Computed values

Calculations on the (10-10) facet of intermetallic Ca5ZnPb3 in P63/mcm, No. 193 (slab thickness = 8.1 Å) with HSE yield a work function of 4.01 eV.
Calculations on a thin film exposing the (10-10) face of intermetallic Fe3Sn (~9 Å thick, outermost Sn replaced by Pb) with GGA-PBEsol yield a work function of 4.40 eV.
With r²SCAN, we obtain for the (100) facet of strontium silver zinc silicide (SrAgZnSi2) in I-4m2, No. 119 (slab thickness = 4.3 Å) a work function of 3.44 eV.
With HSE, we obtain for the (110) facet of intermetallic MgMnRhPt in F-43m, No. 216 (slab thickness = 8.6 Å) a work function of 4.24 eV.
Calculations on a thin film exposing the (001) face of intermetallic Au2Cu (with a thickness of about 11 Å) with r²SCAN (remark: doubtful) yield a work function of 4.99 eV.
Calculations on the (100) facet of molybdenum antimonide (Mo2Sb3) in C2/m, No. 12 (slab thickness = 17.8 Å) with LDA yield a work function of 5.05 eV.
With r2SCAN+D3(BJ), we obtain for a 2D slab of palladium tin selenide (PdSnSe3) in P21/m, No. 11 (thickness of 2 layers) a work function of 5.24 eV.
Calculations on the (110) surface of NpTe in Fm-3m (6.5 Å film) with r2SCAN+SOC yield a work function of 3.15 eV.
Calculations on the (10-11) facet of intermetallic Au4InGa2 in R-3m, No. 166 (slab thickness = 10.9 Å) with r²SCAN yield a work function of 4.52 eV.
Calculations on a (110) film of Mg4Ag5Zn (about 9 Å thick, with Al for the outermost Mg) with GGA-PBEsol yield a work function of 4.57 eV.
Calculations on the (010) facet of intermetallic MnFe4 in Fmmm, No. 69 (slab thickness = 7.8 Å) with rMS-RPBEl (remark: doubtful) yield a work function of 4.56 eV.
Calculations on the (001) surface of Ag4Al7 in C2/m (13.1 Å film) with BEEF-vdW yield a work function of 4.47 eV.
With LDA, we obtain for a thin film exposing the (0001) face of intermetallic TaRu3 (~9 Å thick, outermost Ru replaced by Al) a work function of 4.50 eV.
With r²SCAN, we obtain for the (110) facet of intermetallic Pt5Cu in P4/mmm, No. 123 (slab thickness = 5.8 Å) a work function of 5.57 eV.
Calculations on the (110) surface of Zr3Fe2Ir in P4/mmm (9.0 Å film) with r²SCAN yield a work function of 3.99 eV.
With vdW-DF3-opt2, we obtain for the (010) facet of ruthenium monoboride in Immm, No. 71 (slab thickness = 9.8 Å) a work function of 5.68 eV.
Calculations on a thin film exposing the (110) face of intermetallic HfPd2Sn (~9 Å thick, outermost Hf replaced by Mg) with GGA-PBEsol yield a work function of 4.43 eV.
With GGA-PBEsol, we obtain for a thin film exposing the (10-10) face of intermetallic ScAuSn (around 8 Å in thickness, indices relative to the ordered structure's axes, outermost Au exchanged for Ag) a work function of 4.45 eV.
Calculations on a (100) film of YNi2Zn4 (about 10 Å thick (on the ordered crystal's own axes), with Ag for the outermost Zn) with HISS yield a work function of 4.01 eV.
With GGA-PBEsol, we obtain for the (110) facet of intermetallic Ti3Fe2Ga in P4/mmm, No. 123 (slab thickness = 4.1 Å) a work function of 4.24 eV.
With r²SCAN, we obtain for the (110) surface of WRu2Zn in P4/mmm (8.6 Å film) a work function of 4.95 eV.
Calculations on a neutral missing bromine atom in a sheet of LuH2Br (cell size N_atoms = 32) with LDA (remark: doubtful) yield a work function of 4.09 eV.
With HSE, we obtain for the (100) facet of intermetallic TiPtNiZn in I-4m2, No. 119 (slab thickness = 5.7 Å) a work function of 4.22 eV.
With r²SCAN, we obtain for a thin film exposing the (101) face of intermetallic LaY2Sc2 (around 12 Å in thickness, indices relative to the ordered structure's axes, outermost Sc exchanged for Zr) a work function of 2.98 eV.
Calculations on the (101) facet of intermetallic LaPd4Sn2 in I4/mcm, No. 140 (slab thickness = 8.8 Å) with r²SCAN yield a work function of 4.01 eV.
Calculations on the (10-10) surface of Sc6AgTe2 in P-62m (6.7 Å film) with r²SCAN yield a work function of 3.31 eV.
With GGA-PBEsol, we obtain for the (110) facet of full-Heusler GaMnCo2 (slab thickness = 8.0 Å) a work function of 4.77 eV.
Calculations on the (10-10) facet of hafnium rhodium arsenide (HfRhAs) in P-62m, No. 189 (slab thickness = 17.2 Å) with r²SCAN yield a work function of 3.72 eV.
With HSE, we obtain for the (010) facet of intermetallic Ca2Cu2Ga in C2/c, No. 15 (slab thickness = 11.1 Å) a work function of 3.12 eV.
Calculations on the (110) surface of V2MoMn in Fm-3m (8.3 Å film) with GGA-PBEsol yield a work function of 4.76 eV.
With BEEF-vdW, we obtain for a bromine-on-tellurium substitution (6-fold site) in a sheet of vanadium telluride (VTe5) (site fraction 1/30) (remark: doubtful) a work function of 4.52 eV.
Calculations on the (101) facet of D1a Ni4Mo (slab thickness = 8.9 Å) with BEEF-vdW yield a work function of 4.94 eV.